DFT results

- one Y atom on free-standing monolayer 1H-MoSe2 with two neighbouring empty Se columns: RPBE on r²SCAN+rVV10 geometries (remark: not checked against measurements; a trap on the path costs more to leave; the highest hop lies on one face, not in the crossing; leaving the opening costs more) cross-layer diffusion barrier starting at the landing site 0.64 eV
- clean AlAs (110), neutral Mg atom on Al's site, 1.36 nm² supercell: rev-vdW-DF2//r²SCAN+rVV10 (remark: r2SCAN+rVV10 missed its lab check; may include the trapping of the dopant's carrier) segregation energy, 6th atomic layer → first (top) atomic layer (negative = favourable) -0.42 eV, segregation energy from the sixth atomic layer to the second atomic layer, negative if favourable 0.00 eV, ΔE_seg(L6→L3), negative for favourable segregation -0.02 eV, energy of the atom in the fourth layer relative to the sixth layer -0.01 eV